First-principles data

charge-compensated Al-doped tetragonal ZrO$_2$ (P42/nmc) with Al on 12.5% of cation sites and vacancies on 3.12% of O sites, clamped to the polar phase's (001) plane at 0% biaxial strain, in its own lowest orientation, one quasi-random Zr28Al4O62 cell
functional: r2SCAN+rVV10
remark: this method missed its lab check; the tetragonal cell is distorted, and is tetragonal only on average
energy relative to the monoclinic film: -12.5 meV per formula unit

aluminum and tantalum co-doped HfO$_2$, antipolar orthorhombic phase (Pbca), at 6.25% and 6.25% of cation sites, respectively, clamped to the polar phase's (001) plane at +2% biaxial strain, in its own lowest orientation, one quasi-random Hf28Al2Ta2O64 cell
functional: DFT-LDA
remark: not checked against measurements
energy relative to the monoclinic film: 79.6 meV per formula unit